Compound & Space group & Method & Result \\
\hline
Zn$_4$Mg$_3$Sr$_2$ & Cmce, #64 & r2SCAN & mean Bader basin volume (Sr) 21.3 Å³; mean Bader basin volume (Mg) 11.1 Å³; mean Bader basin volume (Zn) 34.2 Å³ \\
InMnLa$_3$S$_7$ & P6$_3$, #173 & r2SCAN & bulk modulus 54 GPa \\
MoMn3Ga2C2 & P3m1 & r2SCAN & magnetic moment 0.00 μB/atom \\
CaAg3Zn2 & Cmcm & r2SCAN & states at the Fermi level per eV per atom of its element (Ca 3d) 0.50; states at the Fermi level per eV per atom of its element (Ag 4d) 0.033; states at the Fermi level per eV per atom of its element (Zn 3d) 0.007 \\
SiS2 & P21/c & r2SCAN+rVV10 & hole density of states mass 9.6 m_e; effective density of valence states at 300 K 7.4e+20 per cm³; distance to the next valence band 0.00 eV \\
Al$_3$GaLa & I4mm, #107 & r2SCAN & colour CIELAB (L*) 81; colour CIELAB (a*) 3; colour CIELAB (b*) 0.00; colour CIELAB (C*) 3 \\
Pt$_2$PdP & Cmcm, #63 & r2SCAN & width of hyperbolic range 0.00 eV; mean interband ε2 from 800 to 2500 nm 27 \\
C$_{20}$H$_{12}$N$_2$O$_8$ & P$\bar{1}$, #2 & r2SCAN+rVV10 & field gradient Vzz (N) -2.12 ×10²¹ V/m²; field gradient's asymmetry (N) 0.96; quadrupole coupling size (N) 1.05 MHz; highest NQR line (N) 1.04 MHz \\
WNbAgO$_6$ & P$\bar{3}$1c, #163 & r2SCAN & mean Bader basin volume (Ag) 18.1 Å³; mean Bader basin volume (Nb) 9.1 Å³; mean Bader basin volume (W) 8.7 Å³; mean Bader basin volume (O) 13.8 Å³ \\
Y$_4$GeSe$_2$S & P2/m, #10 & r2SCAN & colour CIELAB (L*) 59; colour CIELAB (a*) -3; colour CIELAB (b*) 2; colour CIELAB (C*) 3 \\
CdPbRb$_2$Cl$_6$ & Fm$\bar{3}$m, #225 & r2SCAN+rVV10 & mean Bader charge (Rb) 0.91 e; mean Bader charge (Pb) 1.33 e; mean Bader charge (Cd) 1.22 e; mean Bader charge (Cl) -0.73 e \\
La2Ag3AuGa4 & P-4m2 & r2SCAN & field gradient Vzz (La) 3.92 ×10²¹ V/m²; field gradient's asymmetry (La) 0.06; quadrupole coupling size (La) 19.5 MHz; highest NQR line (La) 4.18 MHz \\
VBaO$_3$ & P1, #1 & r2SCAN+U & electron density of states mass 7.0 m_e; effective density of conduction states at 300 K 4.6e+20 per cm³; distance to the next conduction band of its spin 0.01 eV; hole mass 1.8 m_e; hole density of states mass 5.1 m_e; effective density of valence states at 300 K 2.9e+20 per cm³ \\
Pt$_2$NaSe$_3$ & P$\bar{3}$m1, #164 & r2SCAN & nearest neighbours (Pt–Se) 2.46 Å; nearest neighbours (Na–Pt) 3.03 Å \\
Ti$_2$Sc$_4$Ge$_3$C$_3$ & C2/c, #15 & r2SCAN & nearest neighbours (Ti–C) 2.10 Å; nearest neighbours (Sc–C) 2.29 Å; nearest neighbours (Ge–Ge) 2.68 Å \\
InPd$_{14}$Ni & Amm2, #38 & r2SCAN & site moments (Ni) 1.11 μB \\
YPt5Si & P4/mmm & r2SCAN & states at the Fermi level 0.22 per eV per atom \\
PtRhSe4 & C2/m & r2SCAN+rVV10 & reflectance (450 nm) 53 %; reflectance (550 nm) 49 %; reflectance (633 nm) 48 %; reflectance (650 nm) 48 % \\
SnZn$_5$Ag$_6$ & P2/m, #10 & r2SCAN & nearest neighbours (Ag–Zn) 2.68 Å; nearest neighbours (Zn–Zn) 2.76 Å; nearest neighbours (Ag–Sn) 2.86 Å \\
Cu$_3$Mg$_2$Sc$_2$ & R$\bar{3}$m, #166 & r2SCAN & unscreened plasma energy of free electrons 3.67 eV; least unscreened plasma energy over polarisations 3.40 eV; lowest plasmon 11.19 eV; plasmonic quality −ε1/ε2 at 633 nm 0.57; sunlight absorbed by an opaque piece 37 %; daylight through a 10 nm film 38 % \\
TaFe9Al2 & P4/mmm & r2SCAN & mean Bader basin volume (Ta) 14.2 Å³; mean Bader basin volume (Fe) 13.3 Å³; mean Bader basin volume (Al) 7.1 Å³ \\
Al$_5$Ru$_4$Mn & P4/mmm, #123 & r2SCAN & field gradient Vzz (Mn) -1.96 ×10²¹ V/m²; field gradient's asymmetry (Mn) 0.00; quadrupole coupling size (Mn) 15.6 MHz; highest NQR line (Mn) 4.69 MHz \\
Bi$_4$GeSe$_7$ & P$\bar{3}$m1, #164 & r2SCAN+rVV10 & hole mass (in the ab plane) 0.28 m_e; hole mass (along c) 0.81 m_e \\
Hf2PdPt9 & P4/mmm & r2SCAN & unscreened plasma energy of free electrons 4.12 eV; least unscreened plasma energy over polarisations 2.99 eV; sunlight absorbed by an opaque piece 39 %; daylight through a 10 nm film 14 %; width of hyperbolic range 0.00 eV; mean interband ε2 from 800 to 2500 nm 36 \\